Computed values

amorphous multicomponent oxide with In, Ga and Zn cations in a mole ratio of 3:1:2, O atom (bonded to 4 In; 3.05 Å from the defect) at interstitial H (charge -1; as H on metal; nearest metals Zn at 1.7 Å, In at 1.9 Å, Ga at 2.4 Å, Zn at 3.2 Å and In at 3.3 Å)
functional: r2SCAN
remark: such values missed their lab check; a learned potential made the glass; usually not the lowest form at this charge
¹⁷O quadrupolar coupling constant C_Q: 2.41 MHz
asymmetry η$_Q$ of the quadrupole coupling tensor: 0.74

Al(iPr-amd)(CH$_3$)$_2$* on the mixed Al/Co termination of CoAl(110), iPr-amd: N,N'-diisopropylacetamidinate
functional: rev-vdW-DF2
remark: this method missed its lab check on binding energies
harmonic ΔG$_{ads}$ at 200 °C, 10 Pa: 0.34 eV
harmonic ΔG$_{ads}$ at 300 °C, 10 Pa: 0.71 eV
harmonic ΔG$_{ads}$ at 400 °C, 10 Pa: 1.06 eV

single Al atom on suspended single-layer GaS with one V_S in the top face
functional: rev-vdW-DF2 on r2SCAN+rVV10 geometries
remark: the same calculation in r2SCAN+rVV10 missed its lab check
transition-state energy for penetration relative to the free atom: -0.22 eV
transition-state energy of through-layer migration, adatom on the pristine layer as reference: 0.78 eV

Nb (Im$\bar{3}$m, cubic), diffusion of interstitial Co
functional: r2SCAN
remark: not checked against measurements; activation energies built on it missed their lab check
3D migration barrier: 0.05 eV

amorphous multicomponent oxide with In, Ga and Zn cations in a mole ratio of 1:3:2, Ga atom (bonded to 4 O; 2.86 Å from the defect) at interstitial H (charge -1; as H on metal; nearest metals In at 1.7 Å, Zn at 1.9 Å, Ga at 2.3 Å, Ga at 2.9 Å and In at 3.3 Å)
functional: r2SCAN
remark: such values missed their lab check; a learned potential made the glass; usually not the lowest form at this charge
C_Q(⁷¹Ga): 13.4 MHz
asymmetry η$_Q$ of the quadrupole coupling tensor: 0.73

antiparallel bilayer of GaSe in AbbA CbbC stacking, sites labeled bottom to top, uppercase for anions and lowercase for cations
functional: optB86b-vdW
remark: not checked against measurements; sensitive to the choice of valence shells
energy relative to AbbA BaaB stacking: -2.62 meV per unit cell
distance from the top atomic plane of the lower layer to the bottom atomic plane of the upper layer: 3.187 angstrom

HfCp(NMe2)3 adsorbed on amorphous InGaZnO4 with 6.9 OH per nm², adsorbed as the whole molecule, 0.86 per square nanometre
functional: HSE06-D3//r2SCAN+rVV10
remark: not checked against measurements; one small patch, and a learned potential made the glass; the surface is metastable, as it has a lower form
adsorbate binding energy E$_b$ (more negative = stronger binding): -2.47 eV

Ge-substituted 4H-SiC (P63mc, 6.25% of Si atoms replaced, dopant density 3.0×10²¹ cm⁻³), ordered neutral h-site dopants, 4 C neighbors, undoped-host lattice (r2SCAN), site sym. 3m, w/o SOC
functional: r2SCAN
remark: the same calculation in HSE06 missed its lab check; another form is close in energy, and other methods may prefer it; other states lie between the host-like edges
calculated ΔE$_g$ on doping (host-like band edges): 0.035 eV

Ge (Fd$\bar{3}$m, cubic), Zr substituting for Ge at the (111) coherent twin boundary, q = 0, with respect to the same defect in the bulk
functional: PBEsol on rescaled r2SCAN geometries (VASP)
remark: not checked against measurements; a lower structure may be missing
site energy at 1.2 Å from the fault center (hexagonal stacking): 0.146 eV
site energy at 2.1 Å from the fault center (cubic stacking): -0.492 eV

amorphous In-Ga oxide (In:Ga = 1:1), Ga atom (bonded to 5 O; 2.72 Å from the defect) at an O vacancy holding two H (charge +2; as one H on metal and a hydroxyl; the missing O was bonded to 1 In and 2 Ga; nearest metals Ga at 1.6 Å, In at 2.1 Å, Ga at 2.7 Å, Ga at 3.0 Å and In at 3.2 Å)
functional: HSE06 on r2SCAN geometries
remark: such values missed their lab check; a learned potential made the glass
C_Q(⁷¹Ga): -7.9 MHz

a-TiO$_2$ with a surface OH coverage of 4.1 per nm², reaction O-H* + Ti(NMe2)4 → O-Ti(NMe2)3* + HNMe2 (Ti(NMe2)4 = tetrakis(dimethylamido)titanium) at a full inhibitor layer of aniline (bound by aniline + OH* → C6H6N* + H2O; 2.7 per nm²), less one molecule per cell,, cell footprint 1.46 nm², gas pressure set to 10 Pa
functional: transition-state theory on r2SCAN+rVV10
remark: not checked against measurements; one patch of a glass that a learned potential made; with estimated vibrations
log10 of the net rate per site in s⁻¹ at 150 °C, ignoring competing reactions: 3.9
log10 of the net rate per site in s⁻¹ at 250 °C, ignoring competing reactions: 3.3
log10 of the net rate per site in s⁻¹ at 350 °C, ignoring competing reactions: 2.2

the gas-phase dissociation SiCl(NH2)3 → Si(NH2)3 + Cl
functional: CCSD(T)//ωB97X-D3(BJ)
remark: not checked against measurements
BDE at 0 K: 5.12 eV